Simulation summary

Within LAK on r²SCAN geometries, a Ga atom (bonded to 4 O at 1.79 to 1.88 Å) in amorphous In-Ga-Zn oxide (In:Ga:Zn = 2:3:1) (defect-free, quenched sample 7) (remark: such values missed their lab check; a learned potential made the glass) is found to have a ⁷¹Ga quadrupole coupling C_Q (eQV_zz/h) of -17.3 MHz.